formula  symmetry  system  functional  result
carborundum (SiC)  P6_3mc  Si-site V impurity at the basal 90° Shockley partial dislocation with C core, 4H polytype, Burgers vector 1/3⟨1-100⟩, line along ⟨11-20⟩, glide plane (0001), core structure: glide set, with the single-period reconstruction, one defect per 12.3 Å of line  r2SCAN  V nearest-neighbour distance at the dislocation core (q = 0) 1.88 angstrom; q_Löwdin(V) at the dislocation core, defect charge q = 0 1.08 e; Hirshfeld magnetic moment of V at the dislocation core in charge state 0 0.92 Bohr magnetons; distance from the dislocation core center to the most stable site, q = 0 1.5 angstrom; excess Voronoi cell volume in the defect-free core at its preferred segregation site (charge state 0) 2.7 %
tantalum metal (Ta)  Im-3m  substitutional V (Ta site) at the mixed-character 1/2⟨111⟩ dislocation with 71° between line and Burgers vector, b = 1/2⟨111⟩, line direction ⟨111⟩, slip plane (110), defect spacing of 8.5 Å along the line  PBEsol  V nearest-neighbour distance in bulk 2.79 angstrom; Löwdin atomic charge on V (bulk) 0.37 e